Calculated properties

Task: estimate the r2SCAN meta-GGA result for tetragonal ScPt2Zn(100) [No. 119] (7.6 Å thick film).
Answer: ⟨dNN⟩ 2.663 Å, extent of the slab's atomic coordinates along the surface normal 5.819 Å and minimum nearest-neighbour distance 2.635 Å

Q: What does HSE06 hybrid DFT give for tetragonal Nb3In [No. 123]?
A: The density of states within about 0.4 eV of the Fermi energy is 0.462 states/eV per atom.